Calculated properties

According to B3LYP-D4/C-PCM, the second transition state in the aqueous oxidation of the Si-C bond of Si(OSiH3)(OH)2-CH3 (a cluster model of a low-k organosilicate) by H2O2 with F⁻ (3 further explicit waters, etchant at 1 mol/L, its parts already together, multistep oxidation; at this point: C-O forms, Si-C breaks, O-O breaks and 2 H transfers) has a Si(central)–C(leaving) bond length of 2.015 Å and an imaginary-mode frequency ν_i (magnitude) of 559 1/cm.
According to B3LYP-D4/C-PCM, the aqueous intermediate for Si-C bond scission in the low-k SiCOH cluster model Si(CH3)(OH)2-CH3 by OH⁻ (3 further explicit waters, etchant at 1 mol/L, associative path; at this point: adduct) has a Si(central)–C(leaving) bond length of 1.895 Å.
According to B3LYP-D4/C-PCM, aqueous SiF3-CH2OH (before any attack on the bond shown by the dash) has a Si(central)–C(leaving) bond length of 1.845 Å.
At the ωB97X-D3(BJ) level, the transition state of the gas-phase ligand exchange B(CH3)3 + SiH3N(CH3)2 → B(CH3)2(N(CH3)2) + SiH3CH3 (on the singlet potential energy surface) shows a length of the developing silicon–carbon bond of 2.11 Å and a Mayer bond order of the incipient Si···C bond of 0.65.
At the B3LYP-D4/C-PCM level, the second transition state in the aqueous cleavage of the Si-C bond of SiF3-C6H5 (a cluster model of a low-k film, as made or after a plasma) by F⁻ (3 further explicit waters, etchant at 1 mol/L, associative path; at this point: Si-O forms) shows a Si(central)–C(leaving) bond length of 1.868 Å, an imaginary-mode frequency ν_i (magnitude) of 48 1/cm, a r(Si–O, forming) of 2.939 Å and an entering group–reaction centre–leaving group angle of 178 deg.